Relaxed structures from a DFT study of Ru on Si's site at the 90° Shockley partial in Si (Fd-3m)

They can include metastable forms and reference structures, such as a clean host or a free molecule. Learned potentials proposed many of the starting structures, and made any amorphous part.

The defect in the dipole's cell (RuSi575), relaxed in r2SCAN:
576
Lattice="18.8433 -18.9121 -0.0004 21.0148 18.9121 -0.0003 0 0 15.3992" pbc="T T T"
Si 16.453 -12.986 0.043
Si 23.081 -12.987 0.046
Si 18.67 -12.198 0.038
Si 25.254 -12.151 0.041
Si 11.935 -9.835 0.029
Si 18.643 -9.837 -0.001
Si 7.474 -6.65 0.049
Si 9.705 -5.782 0.045
Si 31.795 -2.934 0.003
Si 30.729 5.824 0.036
Si 32.956 6.682 0.041
Si 26.257 9.054 0.002
Si 28.493 9.863 0.03
Si 15.163 12.164 0.024
Si 21.75 12.21 0.032
Si 17.336 12.994 0.03
Si 23.966 12.998 0.044
Si 21 -16.149 0.096
Si 16.546 -15.347 0.08
Si 9.695 -3.367 0.066
Si 5.061 -2.746 0.104
Si 35.347 2.761 0.088
Si 8.643 2.898 0.128
Si 30.739 3.421 0.051
Si 4.335 3.571 0.1
Si 17.236 15.346 0.072
Si 23.864 15.359 0.085
Si 19.409 16.161 0.086
Si 31.268 -0.675 0.187
Si 37.92 -0.395 0.174
Si 2.465 0.404 0.184
Si 35.654 0.401 0.213
Si 4.726 -0.391 0.256
Si 9.085 0.619 0.532
Si 11.359 0.628 1.424
Si 15.753 -0.394 1.694
Si 24.704 0.387 1.702
Si 13.153 -3.469 1.824
Si 19.91 -3.54 1.833
Si 15.456 -2.739 1.822
Si 22.148 -2.736 1.827
Si 22.433 -0.387 1.756
Si 18.018 0.394 1.759
Si 18.291 2.743 1.819
Si 24.987 2.737 1.832
Si 11.774 2.91 1.785
Si 20.528 3.547 1.833
Si 27.286 3.477 1.842
Si 13.99 3.596 1.804
Si 14.051 5.935 1.844
Si 15.292 -9.838 1.927
Si 21.965 -9.823 1.921
Si 28.516 -9.798 1.87
Si 17.525 -9.054 1.917
Si 24.165 -9 1.914
Si 30.722 -6.789 1.866
Si 17.563 -6.69 1.877
Si 24.217 -6.641 1.881
Si 32.894 -5.971 1.942
Si 19.797 -5.9 1.871
Si 13.087 -5.85 1.879
Si 26.433 -5.827 1.867
Si 26.614 -3.455 1.852
Si 28.826 -2.529 1.872
Ru 29.708 -0.313 1.938
Si 20.633 5.907 1.869
Si 27.342 5.857 1.89
Si 16.258 6.7 1.865
Si 22.867 6.698 1.881
Si 9.682 6.798 1.863
Si 16.279 9.044 1.902
Si 22.898 9.062 1.917
Si 11.898 9.807 1.867
Si 25.13 9.845 1.93
Si 18.474 9.851 1.913
Si 17.686 -16.138 2.012
Si 19.886 -15.344 2.012
Si 13.079 -13.015 1.972
Si 19.788 -12.985 1.968
Si 15.31 -12.211 1.961
Si 21.989 -12.184 1.964
Si 10.814 -9.019 1.955
Si 10.828 -6.614 1.958
Si 6.316 -5.883 1.979
Si 32.819 -3.635 1.996
Si 6.241 -3.511 2.016
Si 34.956 -2.775 1.994
Si 8.463 -2.646 2.028
Si 31.922 2.681 2.008
Si 5.433 2.769 2.035
Si 34.164 3.52 2.001
Si 7.563 3.66 2.041
Si 7.504 5.992 1.97
Si 29.595 6.637 1.953
Si 29.609 9.041 1.956
Si 18.436 12.206 1.951
Si 25.105 12.217 1.964
Si 20.634 13 1.962
Si 20.525 15.357 2.003
Si 22.722 16.151 2.016
Si 34.466 -0.451 2.083
Si 1.391 -0.401 2.101
Si 38.992 0.411 2.089
Si 5.796 0.422 2.205
Si 32.103 0.305 2.255
Si 8.079 -0.309 2.391
Si 12.378 -0.302 3.42
Si 27.905 0.243 3.442
Si 14.675 0.406 3.594
Si 29.64 -3.743 3.734
Si 25.422 -2.753 3.731
Si 12.028 -2.643 3.741
Si 19.098 -0.401 3.69
Si 25.659 -0.408 3.657
Si 21.357 0.406 3.695
Si 14.999 2.75 3.721
Si 17.224 3.536 3.747
Si 10.772 3.759 3.736
Si 18.636 -9.845 3.846
Si 25.225 -9.822 3.841
Si 20.851 -9.05 3.839
Si 14.167 -9.047 3.847
Si 27.42 -9.047 3.797
Si 14.2 -6.665 3.808
Si 20.886 -6.694 3.8
Si 27.426 -6.727 3.783
Si 29.637 -6.048 3.78
Si 16.456 -5.9 3.797
Si 23.099 -5.89 3.794
Si 16.559 -3.537 3.753
Si 23.205 -3.54 3.756
Si 18.823 -2.751 3.754
Si 28.368 2.605 3.755
Si 21.616 2.757 3.755
Si 23.878 3.542 3.759
Si 17.325 5.892 3.785
Si 23.974 5.906 3.801
Si 10.777 6.064 3.776
Si 12.997 6.74 3.774
Si 19.54 6.696 3.798
Si 26.228 6.674 3.817
Si 12.997 9.061 3.794
Si 19.57 9.055 3.834
Si 15.192 9.839 3.826
Si 21.785 9.849 3.846
Si 20.999 -16.151 3.945
Si 16.535 -15.356 3.927
Si 16.445 -12.994 3.891
Si 23.079 -12.99 3.894
Si 18.663 -12.205 3.886
Si 25.252 -12.156 3.888
Si 11.926 -9.847 3.878
Si 7.474 -6.651 3.899
Si 9.705 -5.783 3.895
Si 9.696 -3.367 3.916
Si 35.332 2.754 3.932
Si 30.686 3.38 3.906
Si 4.333 3.569 3.948
Si 30.703 5.798 3.889
Si 32.937 6.664 3.893
Si 26.256 9.056 3.852
Si 28.493 9.862 3.88
Si 15.155 12.175 3.864
Si 21.75 12.21 3.882
Si 17.329 13.003 3.876
Si 23.966 12.997 3.893
Si 17.22 15.357 3.923
Si 23.864 15.357 3.933
Si 19.398 16.162 3.925
Si 31.769 -2.913 3.972
Si 5.061 -2.747 3.953
Si 37.862 -0.4 3.982
Si 2.465 0.403 4.03
Si 35.56 0.384 4.013
Si 8.645 2.897 3.978
Si 4.726 -0.392 4.104
Si 31.155 -0.672 4.258
Si 9.089 0.619 4.383
Si 28.912 -0.634 5.318
Si 11.362 0.628 5.275
Si 15.754 -0.394 5.545
Si 22.399 -0.386 5.637
Si 18.02 0.392 5.611
Si 24.644 0.414 5.605
Si 11.776 2.911 5.635
Si 28.518 -9.796 5.719
Si 30.732 -6.783 5.714
Si 17.562 -6.691 5.727
Si 24.159 -6.701 5.725
Si 13.087 -5.851 5.729
Si 19.796 -5.901 5.721
Si 26.362 -5.934 5.704
Si 26.416 -3.6 5.669
Si 13.153 -3.47 5.675
Si 19.908 -3.541 5.686
Si 28.632 -2.93 5.651
Si 15.456 -2.739 5.673
Si 22.145 -2.737 5.68
Si 18.291 2.741 5.669
Si 24.965 2.754 5.692
Si 20.528 3.546 5.684
Si 27.265 3.475 5.691
Si 13.992 3.595 5.655
Si 14.052 5.934 5.695
Si 20.633 5.906 5.719
Si 27.335 5.858 5.738
Si 16.259 6.701 5.713
Si 22.867 6.697 5.731
Si 9.683 6.8 5.712
Si 16.278 9.047 5.747
Si 11.9 9.812 5.718
Si 13.081 -13.017 5.821
Si 19.777 -12.997 5.817
Si 15.31 -12.211 5.81
Si 21.976 -12.202 5.812
Si 15.292 -9.838 5.776
Si 21.942 -9.848 5.77
Si 17.525 -9.055 5.766
Si 10.812 -9.022 5.805
Si 24.138 -9.043 5.762
Si 10.828 -6.616 5.808
Si 32.914 -5.99 5.805
Si 6.316 -5.884 5.828
Si 34.156 3.52 5.848
Si 7.505 5.993 5.819
Si 29.59 6.632 5.807
Si 29.607 9.038 5.806
Si 22.898 9.061 5.766
Si 25.129 9.846 5.781
Si 18.474 9.852 5.761
Si 18.433 12.208 5.797
Si 25.105 12.218 5.814
Si 20.631 13.003 5.809
Si 20.52 15.36 5.847
Si 17.677 -16.145 5.857
Si 19.878 -15.353 5.859
Si 32.861 -3.662 5.873
Si 6.242 -3.512 5.865
Si 34.977 -2.758 5.863
Si 8.464 -2.646 5.877
Si 1.369 -0.403 5.932
Si 38.956 0.402 5.91
Si 31.927 2.667 5.851
Si 5.433 2.77 5.883
Si 7.563 3.661 5.889
Si 22.719 16.151 5.86
Si 34.53 -0.421 5.984
Si 32.222 0.312 6.115
Si 5.798 0.423 6.052
Si 8.08 -0.31 6.24
Si 12.381 -0.302 7.272
Si 28.035 0.32 7.365
Si 14.68 0.406 7.449
Si 25.748 -0.402 7.484
Si 27.419 -9.052 7.648
Si 27.42 -6.732 7.633
Si 29.639 -6.055 7.632
Si 16.456 -5.9 7.648
Si 23.1 -5.889 7.646
Si 29.643 -3.751 7.602
Si 16.559 -3.537 7.605
Si 23.206 -3.532 7.611
Si 18.822 -2.751 7.608
Si 25.428 -2.747 7.594
Si 12.029 -2.643 7.592
Si 19.087 -0.4 7.553
Si 21.339 0.409 7.569
Si 28.391 2.662 7.613
Si 15.001 2.751 7.574
Si 21.611 2.76 7.612
Si 17.227 3.534 7.598
Si 23.87 3.552 7.623
Si 10.771 3.758 7.586
Si 17.327 5.891 7.633
Si 10.777 6.063 7.625
Si 12.996 6.74 7.624
Si 19.542 6.694 7.649
Si 12.999 9.06 7.644
Si 16.449 -12.989 7.74
Si 23.077 -12.993 7.743
Si 18.665 -12.203 7.736
Si 25.251 -12.16 7.738
Si 11.929 -9.845 7.728
Si 18.636 -9.842 7.697
Si 25.222 -9.827 7.692
Si 14.169 -9.045 7.697
Si 20.852 -9.05 7.69
Si 7.474 -6.651 7.749
Si 14.201 -6.664 7.658
Si 20.886 -6.691 7.653
Si 9.706 -5.783 7.745
Si 30.714 5.802 7.741
Si 23.97 5.913 7.657
Si 26.225 6.674 7.67
Si 32.945 6.668 7.743
Si 19.571 9.054 7.682
Si 26.255 9.056 7.703
Si 15.198 9.826 7.679
Si 21.786 9.847 7.696
Si 28.493 9.862 7.731
Si 15.169 12.158 7.72
Si 21.75 12.209 7.729
Si 17.337 13 7.728
Si 23.966 12.996 7.743
Si 20.996 -16.153 7.791
Si 16.541 -15.35 7.775
Si 9.696 -3.367 7.766
Si 31.771 -2.89 7.798
Si 5.06 -2.747 7.799
Si 37.904 -0.396 7.849
Si 35.341 2.76 7.782
Si 8.644 2.898 7.827
Si 30.719 3.386 7.759
Si 4.331 3.566 7.797
Si 17.24 15.354 7.776
Si 23.864 15.358 7.779
Si 19.413 16.162 7.782
Si 4.72 -0.392 7.945
Si 2.455 0.4 7.865
Si 35.634 0.399 7.885
Si 31.3 -0.612 8.162
Si 9.086 0.619 8.232
Si 11.358 0.629 9.123
Si 29.075 -0.624 9.201
Si 15.758 -0.394 9.403
Si 24.702 0.403 9.445
Si 26.435 -3.588 9.528
Si 13.155 -3.469 9.526
Si 19.91 -3.539 9.538
Si 28.65 -2.906 9.51
Si 15.459 -2.739 9.526
Si 22.148 -2.735 9.536
Si 22.436 -0.387 9.482
Si 18.026 0.393 9.478
Si 18.293 2.743 9.524
Si 24.98 2.751 9.539
Si 11.773 2.911 9.486
Si 20.531 3.546 9.544
Si 27.275 3.485 9.55
Si 13.989 3.598 9.506
Si 14.049 5.938 9.547
Si 15.295 -9.834 9.626
Si 21.946 -9.844 9.62
Si 28.517 -9.799 9.571
Si 17.528 -9.052 9.618
Si 24.142 -9.038 9.612
Si 30.734 -6.788 9.567
Si 17.564 -6.688 9.578
Si 24.166 -6.694 9.576
Si 32.916 -5.991 9.645
Si 19.798 -5.899 9.574
Si 26.371 -5.926 9.556
Si 13.089 -5.85 9.579
Si 20.634 5.906 9.574
Si 27.34 5.864 9.593
Si 16.26 6.694 9.563
Si 22.868 6.697 9.589
Si 9.682 6.798 9.563
Si 16.284 9.034 9.596
Si 22.898 9.061 9.62
Si 11.901 9.808 9.569
Si 18.477 9.849 9.61
Si 25.131 9.841 9.635
Si 18.441 12.204 9.646
Si 17.685 -16.14 9.706
Si 19.884 -15.349 9.709
Si 13.09 -13.011 9.672
Si 19.782 -12.993 9.666
Si 15.317 -12.205 9.66
Si 21.98 -12.198 9.662
Si 10.815 -9.019 9.655
Si 10.829 -6.614 9.658
Si 6.314 -5.883 9.678
Si 32.861 -3.66 9.699
Si 6.239 -3.51 9.714
Si 34.986 -2.76 9.707
Si 8.461 -2.646 9.726
Si 31.955 2.664 9.711
Si 5.43 2.769 9.733
Si 34.175 3.529 9.701
Si 7.561 3.659 9.739
Si 7.503 5.991 9.67
Si 29.596 6.636 9.657
Si 29.61 9.04 9.656
Si 25.104 12.215 9.665
Si 20.638 13.001 9.659
Si 20.534 15.357 9.698
Si 22.729 16.152 9.712
Si 1.395 -0.401 9.786
Si 39 0.41 9.765
Si 34.609 -0.413 9.851
Si 5.788 0.421 9.899
Si 32.332 0.319 10.01
Si 8.074 -0.309 10.088
Si 12.374 -0.302 11.119
Si 28.097 0.315 11.232
Si 25.799 -0.395 11.346
Si 14.67 0.407 11.295
Si 12.026 -2.644 11.44
Si 19.122 -0.4 11.409
Si 21.396 0.401 11.433
Si 14.998 2.75 11.422
Si 17.222 3.538 11.449
Si 10.769 3.76 11.436
Si 18.642 -9.837 11.547
Si 25.225 -9.823 11.542
Si 14.173 -9.041 11.547
Si 20.857 -9.045 11.541
Si 27.421 -9.047 11.499
Si 14.204 -6.66 11.509
Si 20.893 -6.686 11.504
Si 27.426 -6.728 11.486
Si 29.644 -6.049 11.485
Si 16.461 -5.897 11.5
Si 23.108 -5.882 11.498
Si 29.657 -3.745 11.459
Si 16.566 -3.534 11.458
Si 23.219 -3.525 11.464
Si 18.833 -2.749 11.464
Si 25.443 -2.737 11.451
Si 28.409 2.661 11.466
Si 21.627 2.755 11.466
Si 23.891 3.536 11.48
Si 17.325 5.893 11.487
Si 23.979 5.901 11.51
Si 10.775 6.066 11.478
Si 12.993 6.747 11.478
Si 19.539 6.697 11.499
Si 26.235 6.661 11.532
Si 12.994 9.07 11.502
Si 19.57 9.056 11.533
Si 15.201 9.818 11.523
Si 21.785 9.85 11.547
Si 20.997 -16.151 11.644
Si 16.553 -15.343 11.627
Si 16.457 -12.983 11.59
Si 23.079 -12.991 11.594
Si 18.672 -12.198 11.586
Si 25.252 -12.158 11.589
Si 11.933 -9.84 11.578
Si 7.472 -6.65 11.598
Si 9.704 -5.783 11.594
Si 9.694 -3.367 11.615
Si 31.793 -2.902 11.632
Si 35.359 2.765 11.634
Si 30.732 3.395 11.605
Si 4.332 3.568 11.648
Si 30.722 5.808 11.59
Si 32.952 6.675 11.592
Si 26.259 9.048 11.558
Si 28.493 9.863 11.58
Si 15.175 12.146 11.556
Si 21.751 12.211 11.582
Si 17.342 12.994 11.575
Si 23.966 12.998 11.594
Si 17.25 15.347 11.616
Si 23.865 15.359 11.634
Si 19.422 16.16 11.628
Si 5.061 -2.746 11.653
Si 37.952 -0.394 11.702
Si 2.46 0.402 11.727
Si 35.706 0.409 11.736
Si 8.642 2.899 11.678
Si 4.722 -0.391 11.802
Si 31.352 -0.625 12.004
Si 9.082 0.62 12.081
Si 11.356 0.628 12.973
Si 29.154 -0.6 13.106
Si 15.751 -0.394 13.243
Si 18.016 0.394 13.31
Si 24.811 0.383 13.348
Si 11.773 2.91 13.334
Si 28.516 -9.789 13.424
Si 30.724 -6.758 13.436
Si 17.572 -6.683 13.43
Si 24.176 -6.686 13.427
Si 19.809 -5.893 13.427
Si 26.381 -5.911 13.408
Si 13.087 -5.849 13.428
Si 26.455 -3.572 13.386
Si 13.152 -3.469 13.374
Si 19.929 -3.534 13.393
Si 28.672 -2.883 13.369
Si 15.455 -2.738 13.372
Si 22.175 -2.731 13.397
Si 22.505 -0.388 13.357
Si 18.291 2.743 13.37
Si 25.007 2.737 13.401
Si 27.308 3.444 13.425
Si 20.529 3.548 13.387
Si 13.989 3.596 13.354
Si 14.05 5.935 13.394
Si 20.633 5.908 13.42
Si 16.258 6.701 13.416
Si 22.867 6.697 13.433
Si 9.682 6.805 13.415
Si 11.895 9.831 13.428
Si 13.098 -13.002 13.521
Si 19.784 -12.991 13.518
Si 15.323 -12.199 13.51
Si 21.982 -12.195 13.514
Si 15.301 -9.829 13.477
Si 21.95 -9.84 13.471
Si 10.815 -9.018 13.504
Si 17.533 -9.047 13.468
Si 24.147 -9.031 13.463
Si 10.828 -6.614 13.507
Si 32.927 -6.019 13.483
Si 6.315 -5.883 13.528
Si 32.888 -3.702 13.513
Si 34.999 -2.772 13.546
Si 34.185 3.539 13.548
Si 27.354 5.838 13.456
Si 7.504 5.996 13.521
Si 29.599 6.64 13.505
Si 16.279 9.044 13.452
Si 29.61 9.043 13.505
Si 22.899 9.061 13.467
Si 18.475 9.85 13.462
Si 25.13 9.846 13.482
Si 18.438 12.204 13.499
Si 25.104 12.218 13.514
Si 20.634 13.002 13.512
Si 17.686 -16.14 13.562
Si 19.885 -15.347 13.562
Si 6.24 -3.51 13.566
Si 8.462 -2.646 13.577
Si 38.995 0.409 13.639
Si 31.968 2.682 13.556
Si 5.432 2.771 13.584
Si 7.562 3.663 13.591
Si 20.527 15.359 13.553
Si 22.724 16.153 13.566
Si 1.393 -0.4 13.651
Si 34.67 -0.42 13.676
Si 32.424 0.349 13.805
Si 5.793 0.423 13.753
Si 8.076 -0.309 13.94
Si 12.376 -0.302 14.968
Si 14.673 0.407 15.143
Si 19.096 -0.399 15.238
Si 25.972 -0.421 15.248
Si 21.354 0.406 15.245
Si 27.427 -6.708 15.344
Si 16.458 -5.897 15.347
Si 16.56 -3.535 15.302
Si 23.251 -3.522 15.323
Si 18.823 -2.749 15.304
Si 25.488 -2.734 15.331
Si 12.027 -2.643 15.29
Si 14.999 2.75 15.27
Si 21.62 2.758 15.306
Si 17.223 3.537 15.297
Si 23.883 3.542 15.316
Si 10.77 3.758 15.285
Si 17.325 5.894 15.335
Si 10.776 6.063 15.325
Si 12.995 6.741 15.323
Si 19.54 6.697 15.348
Si 12.997 9.061 15.344
Si 25.229 -9.815 15.394
Si 14.173 -9.039 15.397
Si 20.86 -9.042 15.392
Si 27.422 -9.033 15.352
Si 14.203 -6.66 15.357
Si 20.903 -6.683 15.356
Si 29.63 -5.996 15.357
Si 23.121 -5.876 15.352
Si 29.617 -3.675 15.369
Si 28.418 0.202 15.389
Si 28.462 2.615 15.356
Si 23.976 5.906 15.353
Si 26.23 6.671 15.369
Si 19.57 9.056 15.384
Si 15.195 9.831 15.382
Si 21.785 9.849 15.396
